Calculated properties

formula & symmetry & method & valence-band spin splitting [meV] & magnitude of the conduction-band spin splitting [meV] \\
\hline
trigonal C6H15SSb & P31c & r²SCAN + SOC & 0.00 & 0.00 \\